First-principles data

HfO2:Y (Pca2₁, 6.25% cation-site substitution, 1.56% of O sites vacant for charge balance), biaxially strained (0%) (111) film, single Hf30Y2O63 SQS, coherent polarization reversal by exchange of the polar and nonpolar spacer layers by DFT (PBEsol) (remark: the same calculation in r2SCAN+rVV10 missed its lab check; real films switch at far lower fields) → Ec,int from the path's maximum slope, forward direction 13.7 MV/cm, intrinsic switching field from the maximum slope of the energy path, backward 11.1 MV/cm